Simulation summary

PbSnS2, (10-10) film, about 8 Å thick ({211} on the underlying cubic axes) by mBEEF => E_vac − E_CBM 4.04 eV
monoclinic CuGaOS (001) surface (space group P21/c, No. 14), 8.8-Å-thick slab by DFT (r2SCAN) => E_vac − E_VBM 5.31 eV
hexagonal perovskite BaNiO3, Br at the O position, 2.78% Br doping by DFT (r2SCAN) => net magnetic moment of the simulation cell (spin only) 1 μ_B, max. atomic spin moment ms 0.427 μ_B
LaAuGaAl2, (100) film, about 9 Å thick ({100} on the underlying tetragonal axes) by HSE12s => calculated Eg 0.00 eV